Simulation summary

When ordered PbS0.5Se0.25Te0.25 (10-10) (R-3m) (5.0 Å thick film) is calculated with r²SCAN+rVV10, the EA is 3.84 eV.
When Ag3AuS2 (010) (Ibam) (6.3 Å thick film) is calculated with r2SCAN, the EA is 3.14 eV.
When BeGeN2 (010) (Pna21) (8.9 Å thick film) is calculated with HISS+SOC, the EA is 2.72 eV.
We ran r2SCAN on KIrSe2 (11-20) (R-3m) (9.7 Å thick film) and found that its EA is 3.22 eV.
We ran vdW-DF3-opt2 on a (001) surface slab of CsHg2GaSe4 (≈9-Å-thick layer, indices in the ordered crystal's lattice basis) and found that its EA is 4.16 eV.
We ran r2SCAN on the (010) surface of Ga4NP2As (Cm) (3.7 Å film) and found that its EA is 3.33 eV.
When ordered Cd0.6Hg0.4Se0.2Te0.8 (100) (Imm2) (9.1 Å thick film) is calculated with HSE06, the EA is 3.97 eV.
We ran r2SCAN on the (10-10) surface of Al2GaB3N6 (P31m) (12.8 Å film) and found that its EA is 2.18 eV.
When the (110) surface of Sn4GeSe5 (I4) (13.1 Å film) is calculated with PBEsol, the EA is 3.79 eV.
We ran MS1 on a two-dimensional structure of InSb5Se4Te5 (remark: doubtful) and found that its EA is 4.39 eV.
When chalcopyrite zinc tin nitride (110) (6.7 Å thick film) is calculated with AM05, the EA is 4.46 eV.
When a two-dimensional structure of zirconium fluoride (ZrF4) is calculated with optB88-vdW, the EA is 4.26 eV.
We ran rev-vdW-DF2 on a two-dimensional structure of WSSe (Pnma) (3-layer) and found that its EA is 3.91 eV.
We ran SCAN+rVV10 on BeCdSe2 (010) (Pmc21) (20.9 Å thick film) and found that its EA is 3.60 eV.
We ran HSE06 on BaCa2Br6 (11-20) (P-31m) (7.4 Å thick film) and found that its EA is 2.10 eV.
We ran r²SCAN+D3(BJ) on a two-dimensional structure of GaSF (Pnnm) (4-layer) and found that its EA is 4.81 eV.
When the (010) surface of Sc3Ga2N5 (Immm) (8.9 Å film) is calculated with r²SCAN+D3(BJ), the EA is 2.92 eV.
When ordered Sn0.25Ge0.75 (110) (Imm2) (11.9 Å slab, dangling bonds saturated with H) is calculated with HSE06, the EA is 3.61 eV.
We ran PBEsol on YInSe3 (100) (P21/m) (20.9 Å thick film) and found that its EA is 3.96 eV.
When Cs2MnCl6 (110) (Fm-3m) (10.7 Å thick film) is calculated with WC, the EA is 5.17 eV.
When K2SCl6 (001) (C2/m) (11.1 Å thick film) is calculated with PBEsol, the EA is 4.18 eV.
When ordered In0.5Ga0.5P0.5Sb0.5 (100) (Pmm2) (18.9 Å thick film) is calculated with PBEsol, the EA is 4.26 eV.
When ordered CdS0.25Se0.5Te0.25 (100) (I-42m) (9.2 Å thick film) is calculated with HISS (remark: doubtful: the cell's symmetry or starting geometry may have kept it from a lower structure), the EA is 3.84 eV.
When Ca4MgTe5 (11-20) (R-3m) (6.6 Å thick film) is calculated with r2SCAN, the EA is 2.88 eV.
When a (100)-oriented surface of strontium zincate (SrZnO2) (Pnma) (11.6 Å thick film) is calculated with HSE06 (remark: doubtful: the cells may differ in a second way, such as a distortion that only some of them made, so their differences needn't come from the stated change), the EA is 3.41 eV.
We ran LDA on ordered Cs0.5Rb0.5BrF (110) (I4mm) (11.8 Å thick film) and found that its EA is 3.47 eV.
We ran SOGGA on YZnAsO (11-20) (R-3m) (7.8 Å thick film) and found that its EA is 2.96 eV.
We ran r²SCAN+rVV10 on ordered Sc0.5Ga0.5N (010) (C2/m) (7.7 Å thick film) (remark: doubtful: the cell's symmetry or starting geometry may have kept it from a lower structure) and found that its EA is 3.63 eV.
When a two-dimensional structure of silicon monotelluride (SiTe) (Cmc21) (3-layer) is calculated with HSE06+D3, the EA is 3.77 eV.
When a two-dimensional structure of TlGeF2Br (P21/m) (layer number N = 1) is calculated with HISS+SOC (remark: doubtful: the cell may not be fully relaxed), the EA is 2.59 eV.
When a sheet of ZrTeS4 (C2/m) (2 layers) is calculated with HSE06+D3, the EA is 4.57 eV.
We ran HSE06 on the (001) surface of Ca2NF (Fd-3m) (9.9 Å film) and found that its EA is 1.30 eV.